First-principles data

Compound & Symmetry & Functional & Remark & Result & expt. \\
\hline
rhombohedral Cr1 O6 Sc2 W1 & R32, #155 & r2SCAN meta-GGA & - & average volume per atom 11.2 Å3/atom & - \\
trigonal Pb3 Se4 Tl2 & P$\bar{3}$m1, #164 & r2SCAN meta-GGA & - & average volume per atom 30.7 Å3/atom & - \\
cubic K2 O6 Tc1 W1 & Fm$\bar{3}$m, #225 & r2SCAN+U & - & average volume per atom 12.1 Å3/atom & - \\
orthorhombic Cu1 Eu1 Lu1 S3 & Cmcm, #63 & r2SCAN meta-GGA & the magnetic order is undecided & largest atomic magnetic moment 6.84 μB; magnetisation μ$_{0M}$ 0.66 T; FM stabilisation energy against the most favourable competing order 0.0 meV per magnetic atom & - \\
GdTa2BeB5 & P63/mmc & PBEsol, fully quasi-harmonic & - & direction-averaged CLTE (PBEsol, full QHA, T = 300 K) 5.6 10⁻⁶/K & - \\
orthorhombic S2 Ta3 & Aem2, #39 & r2SCAN meta-GGA & - & magnetic moment per atom 0.00 μB/atom & - \\
tetragonal BeCrO$_{4}$ (beryllium chromate) & I$\bar{4}$, #82 & DFT (PBEsol) & - & density ρ 2.11 g/cm³ & - \\
monoclinic CaGeO$_{3}$ (calcium metagermanate) & C2/c, #15 & r2SCANh & - & calculated minimum vertical gap between the valence and conduction bands 4.91 eV; density ρ 4.01 g/cm³ & CaGeO3 (perovskite, Pnma): density = 5.17 g/cm³ \\
orthorhombic Ag1 Cs3 Sn4 & Pmmn, #59 & r2SCAN with spin-orbit coupling & - & r²SCAN spin-splitting energy ΔE at the VBM 0.000 meV; r2SCAN-calculated Rashba SOC parameter α of the VB edge 0.00 eV Å; spin splitting at the bottom of the conduction band with the r2SCAN meta-GGA 0.000 meV; Rashba parameter at the conduction band minimum (r2SCAN) 0.00 eV Å; valley splitting at the valence band maximum (r2SCAN) 0.000 meV & - \\
triclinic Au1 Br6 Cu1 Na2 & P1, #1 & r2SCAN+rVV10 & - & density ρ 4.78 g/cm³; energy relative to the most stable decomposition products 49 meV per atom; cohesive energy of the solid 2.75 eV per atom & - \\
monoclinic Fe1 Ni1 O5 P1 & C2/c, #15 & a study of an altermagnet's splitting in HSE06 (with r2SCAN's k-mesh correction) & - & mean altermagnetic spin-splitting energy calculated with the HSE06 hybrid functional 0.104 eV & - \\
orthorhombic Bi2 Pb1 Zr5 & Ama2, #40 & r2SCAN meta-GGA & - & density ρ 9.46 g/cm³; energy relative to the most stable decomposition products 16 meV per atom; cohesive energy of the solid 4.88 eV per atom; D(E$_{F}$) 0.64 per eV per atom & - \\
monoclinic Li3 O5 V2 & P2$_{1}$/m, #11 & r2SCAN+U & - & density ρ 3.87 g/cm³ & - \\
monoclinic Al1 La1 N2 & P2$_{1}$/c, #14 & r2SCAN meta-GGA & - & magnetic moment per atom 0.00 μB/atom & - \\
monoclinic Br1 Cl2 La1 Y1 & C2/m, #12 & r2SCAN meta-GGA & - & magnetic moment per atom 0.00 μB/atom & - \\
tetragonal Cu1 F6 Fe1 K2 & I4/mmm, #139 & r2SCAN meta-GGA & - & density ρ 3.79 g/cm³; energy relative to the most stable decomposition products 47 meV per atom; cohesive energy of the solid 4.12 eV per atom; D(E$_{F}$) 0.89 per eV per atom & - \\